First-principles data

We ran harmonic transition-state theory on RPBE//rev-vdW-DF2 on the reaction Al(Me-amd)(C2H5)* → Al(Me-amd)* + C2H5* on Al-terminated RuAl(100) (Me-amd: N,N'-dimethylacetamidinate) and found that its log10 of the forward rate constant in s⁻¹ (200 °C) is -0.2, its log10 of the forward rate constant in s⁻¹ (300 °C) is 2.2, its log10 of the forward rate constant in s⁻¹ (400 °C) is 3.9 and its log10 of the backward rate constant in s⁻¹ (300 °C, per site at unit coverages) is 5.1.

When a surface Al vacancy on Al/Zr-terminated ZrAl(111) (CrB structure) (unreconstructed surface, lowest-energy termination) is calculated with DFT-PBEsol (remark: the same calculation in r2SCAN missed its lab check on pure metals' adatoms; the path runs obliquely to this direction), the migration barrier (along [10-1]) is 1.64 eV, the activation energy of diffusion, formation plus migration (along [10-1], stoichiometric crystal at 300 °C) is 2.44 eV, the migration barrier (across [10-1]) is 1.64 eV and the activation energy of diffusion, formation plus migration (across [10-1], stoichiometric crystal at 300 °C) is 2.44 eV.

We ran RPBE//rev-vdW-DF2 on the surface reaction HCOOH* + Cl* ⟶ HCOO* + HCl* on the Ir(111) slab (remark: not checked against measurements) and found that its reaction energy (each species adsorbed separately) is 0.53 eV.

We ran binary-encounter-Bethe (BEB) theory on Hartree-Fock orbitals with an ωB97M-V threshold on gaseous C3F6 (name: hexafluoropropene) (remark: not checked against measurements) and found that its electron-impact ionization rate coefficient (Maxwellian electrons, kT = 2 eV) is 5e-17 m³/s, its electron-impact ionization rate coefficient (Maxwellian electrons, kT = 3 eV) is 4.9e-16 m³/s, its electron-impact ionization rate coefficient (Maxwellian electrons, kT = 5 eV) is 4.3e-15 m³/s and its electron-impact ionization rate coefficient (Maxwellian electrons, kT = 10 eV) is 3.4e-14 m³/s.

We ran r²SCAN+rVV10 on Pca2_1 ZrO2:(Al,Ge) with 12.5% Al and 6.25% Ge on the cation sublattice and 3.12% charge-compensating V_O on the O sublattice (cell and ions relaxed to zero stress, single Zr26Al4Ge2O62 SQS cell, single-domain state, 1 along the long axis, 3 along P measured from the fluorite phase) (remark: not checked against measurements; the polar phase is strongly distorted; uncertain, as one strain is very soft) and found that its piezoelectric constant d33 is -4.5 pm/V, its piezoelectric constant d31 is -13.6 pm/V, its piezoelectric constant d32 is -6.4 pm/V, its piezoelectric constant d15 is 9.3 pm/V and its piezoelectric constant d24 is -0.6 pm/V.

We ran optB88-vdW//r²SCAN+rVV10 on the reaction C3H7Cl2Si* + H* → C3H8 + Cl2Si* at a full inhibitor layer of trichloro(propyl)silane (bound by Si(nPr)Cl3 + H* → SiC3H7Cl2* + HCl; 2.7 per nm²) on amorphous Al2O3 with 7.2×10¹⁴ OH/cm² (simulation cell cross-section 1.11 nm²) (remark: r2SCAN+rVV10 missed its lab check on layers' densities and losses; one patch of a glass that a learned potential made; the slab has a lower form) and found that its reaction energy (to the adsorbed products) is 2.09 eV, its reaction energy (to the separated products) is 2.28 eV and its desorption energy of the gaseous product is 0.19 eV.

When the reaction Ta((CH3)3CNH)(NH)* → Ta((CH3)3CNH)N* + H* on N-terminated ε-TaN(10-11) is calculated with r²SCAN+rVV10//rev-vdW-DF2 (remark: the same calculation in rev-vdW-DF2 missed its lab check), the activation barrier from the adsorbed reactant is 0.77 eV.

We ran ωB97M-V//ωB97X-D3(BJ) on gaseous SnF4(NCMe) (name: (acetonitrile)tetrafluorotin) (remark: not checked against measurements; probably too low, as the hole spreads too widely) and found that its vertical ionization energy is 13.42 eV.

We ran HSE06 ΔSCF on r²SCAN+rVV10 geometries on a C atom (bonded to H, O and 2 C; one of 4 alike) of intact adsorbed Ti(OiPr)4 on β-Si3N4(0001) slab terminated by 6.0 NH2 and 6.0 NH per square nanometer of surface (adsorbed at a surface density of 0.67 × 10¹⁴ per cm²) (remark: not checked against measurements) and found that its core-level C 1s binding-energy shift (relative to C bonded to H, O and 2 C in gaseous Ti(OiPr)4) is -1.21 eV.

When the reaction BuPO3H2 → C4H10O3P* + H* (by C-H scission; BuPO3H2 = butylphosphonic acid) on bare W(110) slab (surface cell area 1.13 nm², p = 10 Pa) is calculated with transition-state theory on r²SCAN+rVV10 (remark: this method missed its lab check on sticking probabilities; with estimated vibrations), the log10 of the prefactor of the reaction from the adsorbed state in s⁻¹ (250 °C) is 12.6 and the log10 of the rate constant of the reaction from the adsorbed state in s⁻¹ (250 °C) is 7.3.

We ran rev-vdW-DF2 on NH adsorbed on Rh(111) (remark: this method missed its lab check) and found that its formation energy (against NH3(g) and H2(g)) is -0.25 eV.

We ran r²SCAN on r²SCAN+rVV10 geometries on a free-standing (100) film of 6 cation layers cut from body-centred tetragonal (P42/mnm) GaN (indices based on a 5.5 × 5.5 × 3.2 Å unit cell, 2×1 supercell, coverage of 2 H2O per 35 Å² on each side) (remark: the same calculation in r2SCAN+rVV10 missed its lab check) and found that its surface energy (mean of both faces, relative to the crystal and free H2O at 0 K) is -0.53 J/m² and its energy change from the bare film (per H2O taken up, negative if favorable) is -1.981 eV.

When a C atom (bonded to 2 H, C and Si) of intact adsorbed Si(nPr)(OMe)3 on Cu(111) (clean surface) (adsorbed at a surface density of 0.67 × 10¹⁴ per cm²) is calculated with RPBE ΔSCF on r²SCAN+rVV10 geometries (remark: its lab check passed, but had no case like this; the hole is probably overscreened in this small cell), the core-level C 1s binding energy (from the Fermi level, calibrated to one measured line) is 285.05 eV.

When one H2 molecule in hydrogenated amorphous silicon nitride (SiN:H) with 20% H (modelled as Si44N62H26) (at one cell's bottleneck, in a ring of 10 Si and 10 N atoms, centred 1.68 Å from the nearest atom of the undisturbed glass, closest contact H to H 1.94 Å) is calculated with r²SCAN+rVV10 (remark: not checked against measurements; the glass is a bond-switching model), the barrier to permeation (highest point of the easiest path through the glass, relative to the free gas) is 0.45 eV, the barrier to diffusion (highest point of the easiest path through the glass, relative to the lowest site) is 0.61 eV and the zero-point correction to the barrier to permeation is 0.12 eV.

We ran ωB97M-V/SMD//B3LYP-D4 on the aqueous reaction HBr + GaCl2(PH2)(H2O) → PH3 + GaBrCl2(H2O) (undissociated molecules at 1 mol/L in pure water, no explicit solvent) (remark: checked against only a few measurements) and found that its Gibbs energy of reaction at 25 °C is -75.3 kJ/mol and its electronic energy of reaction is -78.2 kJ/mol.

We ran r²SCAN ΔSCF on r²SCAN+rVV10 geometries on a C atom (in C9H17N2Zr; bonded to 3 H and N; one of 4 alike) of reacted ZrCp(NMe2)3 (split into C9H17N2Zr (on O) and C2H6N (on Si)) on dehydrated amorphous SiO2 with strained, exposed Si sites and 1.4 free OH/nm² (adsorbed at a surface density of 0.69 × 10¹⁴ per cm²) (remark: not checked against measurements; one small patch, and a learned potential made the glass; the surface is metastable, as it has a lower form; other products may be lower) and found that its core-level C 1s binding-energy shift (relative to C bonded to 3 H and N in gaseous ZrCp(NMe2)3) is 0.13 eV, its initial-state part of the C 1s shift (relative to C bonded to 3 H and N in gaseous ZrCp(NMe2)3) is 0.84 eV and its final-state (screening) part of the C 1s shift (relative to C bonded to 3 H and N in gaseous ZrCp(NMe2)3) is -0.71 eV.

When a freestanding 0.99 nm (110) film of CuAl2 (copper dialuminide) (No. 140) (9 atomic layers, Al termination on both faces, as-cut d12 = 1.35 Å to the subsurface Al layer, ordered N overlayer on the top face, coverage 4.9 atoms nm⁻², T = 300 K, I ∥ [001]) is calculated with PBEsol on rescaled r²SCAN geometries (remark: not checked against measurements), the ballistic conductance per width (Fermi level shifted by -0.2 eV) is 6.08 G₀/nm, the ballistic conductance per width (Fermi level shifted by -0.1 eV) is 7.06 G₀/nm, the ballistic conductance per width (Fermi level shifted by +0.1 eV) is 7.01 G₀/nm and the ballistic conductance per width (Fermi level shifted by +0.2 eV) is 7.36 G₀/nm.

We ran r²SCAN on HSE06 geometries on the complex formed by a F interstitial defect and an Al atom occupying a Hf lattice site (F_i–Al_Hf) in monoclinic hafnium dioxide (charge -1, spin 1/2, about C1 symmetry, nucleus: O with 3 Hf at 2.06 to 2.13 Å, 2.49 Å from the atom with the most spin) (remark: this charge is never the stable one; the sign means little, as η is near 1) and found that its quadrupole coupling eQVzz/h of ¹⁷O is -0.90 MHz.

When AlBr2Cl* dissociation to AlBrCl* + Br* on the Al3Sc(111) surface exposing both Al and Sc is calculated with RPBE//rev-vdW-DF2, the activation barrier from the adsorbed reactant is 0.15 eV and the energy of the transition state relative to the gas-phase reactant is -0.89 eV.

We ran DD-r²SCAN on a Cd atom occupying a Si lattice site (Cd_Si) in 4H-silicon carbide (global-minimum configuration found for each charge state) (remark: not checked against measurements) and found that its relaxation volume (charge -2, Fermi level at the valence band top) is 11.8 Å³, its relaxation volume (charge -2, Fermi level at the conduction band bottom) is 10.9 Å³, its slope of the formation energy with tensile biaxial strain in the (001) plane (charge -2, Fermi level at the valence band top) is -245 meV/% and its slope of the formation energy with tensile strain under uniaxial stress along [100] (charge -2, Fermi level at the valence band top) is -98 meV/%.

When a V_O defect in the Mo(110)–m-HfO2(010)–Mo(110) sandwich (in the m-HfO2 dielectric, 9.6 Å from the terminating plane of the electrode at interface 2, first shell of 3 Hf, density per area 9.4×10¹³ cm⁻²) is calculated with DFT-r2SCAN (remark: one site in one model; another charge is nearly as low), the charge state at the electrode's Fermi level is 0.00 e, the number of Bader electrons that the electrode gains from the defect is 0.01 and the shortest distance across the vacancy, Hf-Hf is 3.29 Å.

We ran B2GP-PLYP-D3(BJ)//ωB97X-D3(BJ) on gaseous Co(SiH3)(CO)2 (name: dicarbonyl(silyl)cobalt) (remark: not checked against measurements; spin-contaminated; an electronic state is unsure) and found that its anion vertical detachment energy is 2.14 eV.

We ran rev-vdW-DF2 on an ordered monolayer of the thiol C12H26S (R-SH → RS* + ½ H2, R = dodecyl) on unmodified silver (111) (surface density 3.97 molecules per nm², 2 in each cell) (remark: this kind of calculation missed its lab check; without the metal adatoms that real thiolates bind; such changes were mostly too negative) and found that its change in work function on coating is -0.76 eV.

When the etch step *Zr + *OH + HCl(g) → *Zr-Cl + H2O(g) (HCl turning OH into H2O; once the site has reacted with 1 HCl) on clean (-111)-oriented slab of monoclinic ZrO2 (1.33 nm^2 surface supercell) is calculated with transition-state theory on r²SCAN+rVV10 (remark: not checked against measurements; the products lie above the transition state), the log10 of the rate constant of crossing the barrier in s⁻¹ (from the adsorbed state, 25 °C) is 11.6, the log10 of the rate constant of crossing the barrier in s⁻¹ (from the adsorbed state, 250 °C) is 11.9 and the log10 of the rate constant of crossing the barrier in s⁻¹ (from the adsorbed state, 600 °C) is 12.2.